DFT results

| crystal | symmetry | method | result |
|---|---|---|---|
| δ-PbRbI3 | - | r²SCAN+rVV10 | distance to the next valence band 0.00 eV |
| rhombohedral In4ZnP4S | No. 160 | r²SCAN+rVV10 shifted to the HSE06 gap | computed onset above band gap 0.13 eV; onset of direct absorption at 10 per μm 2.81 eV; direct absorption at 589 nm 3.7 per μm; efficiency of an ideal solar cell 0.5 μm thick by direct absorption 28.1 % |